Calculated properties

Compound  Symmetry  Case  Functional  Result
LaNiSn  P4/nmm, tetragonal  -  optB88-vdW  cell volume per atom 23.2 Å3/atom
CrFeV₄  P4/mmm, tetragonal  -1% (001) biaxial strain  DFT-PBEsol  computed energy gap 0.00 eV
ordered CuIn₀.₅Ga₀.₅Te₂  I4̄2m, tetragonal  -  SCAN  cell volume per atom 28.2 Å3/atom
Br₂Cl₄InLiNa₂  P1, triclinic  -  DFT-PBEsol  static ε_r 6.7